Computed values

monoclinic Ga₃Se₂S (space group C2/m, monoclinic) by r²SCAN+rVV10 => formation energy per atom -0.68 eV/atom